With PBEsol on HSE06 geometries, we obtain for Mn on Si's site in zinc-blende SiGe (space group F-43m) (an ordered alloy, charge -2, spin 5/2, about Td symmetry, nucleus: Ge with 3 Si at 2.37 Å and 1 Mn at 2.46 Å, 2.46 Å from the atom with the most spin, mean of 4 alike) (remark: the isotropic part lacks core polarization) a ⁷³Ge Fermi contact hyperfine interaction of 5.46 MHz and a b(⁷³Ge) (hyperfine tensor with A∥ = a + 2b) of -0.16 MHz.